DFT results

Task: estimate the r²SCAN result for substitutional W on the Al site at the Σ3 (111)[1-10] symmetric tilt grain boundary of CsCl-type RhAl (most stable site, one solute atom per 0.61 nm²).
Answer: distance between the tungsten solute and its closest aluminum neighbor 2.45 Å, distance between the tungsten solute and its closest rhodium neighbor 2.56 Å and Voronoi volume of the W solute 14.0 Å3

Task: estimate the r²SCAN result for W replacing Al at the (101)[010] STGB in θ-CuAl2 (most stable site, one solute atom per 0.92 nm²) (remark: a lower structure of the clean boundary exists).
Answer: distance between the tungsten solute and its closest aluminum neighbor 2.62 Å, distance between the tungsten solute and its closest copper neighbor 2.78 Å, QTAIM charge of the W solute -1.39 e and Voronoi volume of the W solute 16.1 Å3